DFT results

InGaZnO4 in a low-density amorphous state at 5.53 g/cm³, O atom (bonded to 1 In and 2 Ga at 1.80 to 2.25 Å), defect-free, quenched sample 1 by r²SCAN with semicore states (remark: such values missed their lab check; a learned potential made the glass) → NQCC C_Q for ¹⁷O 4.81 MHz